Calculated properties

- Cs2SiTe2S (C2/m): r2SCAN + spin-orbit coupling hole-band spin splitting 0.00 meV, α (VB spin splitting) 0.00 eV Å, spin-splitting energy ΔE (CB) 0.00 meV, linear spin-splitting coefficient of the conduction band 0.00 eV Å
- RhPt6Cu (P4/mmm): r2SCAN intensity reflection coefficient at 450 nm 70 %, intensity reflection coefficient at 550 nm 74 %, intensity reflection coefficient at 633 nm 76 %, intensity reflection coefficient at 650 nm 76 %
- monoclinic InCu2Ba2 (C2/c, No. 15): r2SCAN electronic density of states at the Fermi level N(EF) 0.65 per eV per atom
- tetragonal Pd4La4Sr (I4/m, No. 87): r2SCAN La 5d PDOS per atom integrated over occupied states 2.0, occupied La 5d band center relative to the Fermi level -2.12 eV, La 4f PDOS per atom integrated over occupied states 0.2, occupied La 4f band center relative to the Fermi level -2.45 eV, Pd 4d PDOS per atom integrated over occupied states 9.3, occupied Pd 4d band center relative to the Fermi level -3.61 eV
- MnNi9Sn2 (P4/mmm), 119Sn Mössbauer spectrum: r2SCAN Sn isomer shift relative to CaSnO3 or SnO2 1.39 mm/s, Mössbauer quadrupole splitting of tin -0.07 mm/s, EFG Vzz (Sn) 0.80 ×10²¹ V/m², EFG asymmetry parameter η at the Sn site 0.00
- YRhAu2 (I4/mmm): r2SCAN mean Bader effective charge QB of Y 1.74 e, mean Bader effective charge QB of Rh -0.60 e, mean Bader effective charge QB of Au -0.57 e
- tetragonal Zn3Ir (I4/mmm, No. 139): r2SCAN free-carrier plasma energy without interband screening 5.43 eV, lowest plasmon energy 15.94 eV, αs (opaque sample) 46 %, T_lum (film thickness 10 nm) 34 %, energy width ΔE of the hyperbolic window 0.00 eV, average imaginary part of the interband relative permittivity (800–2500 nm) 21
- tetragonal Rh2SrGe2 (I4/mmm, No. 139): r2SCAN free-carrier plasma energy without interband screening 4.06 eV, minimum unscreened plasma energy over polarizations 3.54 eV, lowest plasmon energy 13.58 eV, αs (opaque sample) 49 %, T_lum (film thickness 10 nm) 32 %, energy width ΔE of the hyperbolic window 0.00 eV
- tetragonal Au4Mn (I4/m, No. 87): r2SCAN Mn 3d PDOS per atom integrated over occupied states 5.5, occupied Mn 3d band center relative to the Fermi level -3.43 eV, Au 5d PDOS per atom integrated over occupied states 9.7, occupied Au 5d band center relative to the Fermi level -4.59 eV
- cubic UPa3Cs4O12 (Im-3m, No. 229): r2SCAN me* 12.00 m0
- orthorhombic GaNaCl2F2 (Cmcm, No. 63): HSE06 theoretical Eg (direct) 5.66 eV, theoretical band-gap energy (incl. SOC) 5.66 eV
- rhombohedral TaYN2 (R-3m, No. 166): r2SCAN electronic density of states at the Fermi level N(EF) 0.32 per eV per atom